Simulation summary

1. freestanding HfO2 membrane with (011) faces and 8 cation layers, derived from the polar oIII polymorph (Pca2_1), polarization along c, 1 OH⁻ adsorbed on the positive surface and 1 H⁺ on the negative surface per 37 Å² cell: r²SCAN+rVV10 (remark: not checked against measurements) surface energy (mean of both faces, relative to the crystal and free H2O at 0 K) 1.47 J/m², energy relative to the bulk monoclinic (P21/c) phase and free H2O at 0 K 471.8 meV per cation, energy of the crystal that it was cut from relative to the bulk monoclinic (P21/c) phase 44.8 meV per cation